Calculated properties

Formula	Symmetry	Case	Method	Remark	Result
Au3Fe2Ge	P63/mmc	-	LDA	-	density of states within about 0.4 eV of the Fermi level 0.789 states/eV per atom; spin polarisation near the Fermi level -60.15 %; largest spin moment on one atom 3.084 μB
CrIn2S2Se2	Imma	alternating spin-up and spin-down (110) planes	vdW-DF2	-	density of states within about 0.4 eV of the Fermi level 0.378 states/eV per atom; largest spin moment on one atom 3.116 μB
Mo7W5	P2/m	+1% isotropic strain within the (001) plane	GGA-PBEsol	doubtful	density of states within about 0.4 eV of the Fermi level 0.560 states/eV per atom
Al7Pt5Ti2	Cmmm	lattice parameters set to Pt5Cu2Al7 values	GGA-PBEsol	-	density of states within about 0.4 eV of the Fermi level 0.565 states/eV per atom